r2SCAN with HSE06 band edges predicts that nitrogen replacing oxygen in F2O4Pb2S (C2/c, No. 15) (frac. coords [0.09, 0.36, 0.29], Wyckoff symbol 8f) has a zero phonon line (electron capture at charge 0) of 3.73 eV, a relaxation energy (electron capture at charge 0) of 1.49 eV, a mean phonon energy (electron capture at charge 0) of 70 meV, a classical barrier to nonradiative capture (electron capture at charge 0) of 0.84 eV, an emission peak if radiative (electron capture at charge 0) of 2.24 eV and an emission width at 300 K (electron capture at charge 0) of 0.81 eV. r2SCAN with HSE06 band edges gives an oxygen interstitial in GaO4V (C2/m, No. 12) a unpaired electrons (charge +2) of 0.00, a unpaired electrons (charge +1) of 1, a unpaired electrons (charge 0) of 0.00 and a unpaired electrons (charge -2) of 0.00. r2SCAN+U+rVV10 predicts that the (100) Br4Cs2Mn surface (Pnma, No. 62) (Cs-terminated, with 2 Br, Br, Mn and Cs beneath) has a surface energy of 0.28 J/m2. r2SCAN on a learned potential's paths gives magnesium vacancy diffusion in Mg3O4Zn (Cm, No. 8) (ion charge: 2, path: the easiest) a migration barrier of 1.23 eV. DD-RSH-CAM gives silver on the magnesium site in AgAsMgO4 (I-4, No. 82) (remark: further charges may be stable) a transition level above valence band (0/-1) of 3.13 eV and a transition level below conduction band (0/-1) of 3.04 eV. HSE predicts that the (010) surface of La2WO6 (Pmn21) (ending in O over 2 O, from the bulk band edges) has an ionization potential of 7.26 eV. HSE predicts that magnesium replacing gallium in hexagonal GaInO3 (P63/mmc, No. 194) has a transition level above valence band (+1/0) of 0.69 eV, a transition level below conduction band (+1/0) of 2.59 eV, a transition level above valence band (0/-1) of 0.88 eV and a transition level below conduction band (0/-1) of 2.40 eV. r²SCAN predicts that the (100) ClO3SmTi surface (C2/m, No. 12) (O-terminated, with TiCl beneath, from the bulk band edges) (remark: 4f levels left out) has an ionization potential of 7.89 eV. r2SCAN with HSE06 band edges gives a zinc interstitial in brannerite-type O6V2Zn (in the growth limit that most favours this defect) (remark: further charges may be stable) a formation energy with Fermi level at valence band top (charge +2) of -3.09 eV and a formation energy with Fermi level at valence band top (charge +1) of -0.59 eV. r2SCAN with HSE06 band edges predicts that cobalt replacing tantalum in InO6Sr2Ta (C2/m, No. 12) has a transition level above valence band (0/-1) of 1.70 eV, a transition level below conduction band (0/-1) of 4.02 eV, a transition level above valence band (-1/-2) of 2.57 eV, a transition level below conduction band (-1/-2) of 3.15 eV, a transition level above valence band (-2/-3) of 3.79 eV and a transition level below conduction band (-2/-3) of 1.93 eV. r2SCAN with HSE06 band edges gives beryllium on the zinc site in BeSe4Zn3 (P-43m, No. 215) (in the growth limit that most favours this defect) a formation energy with Fermi level at valence band top (charge 0) of 0.08 eV. r²SCAN gives the (110) surface of WPt2 (Immm) (ending in WPt2 over WPt2) a work function of 5.33 eV.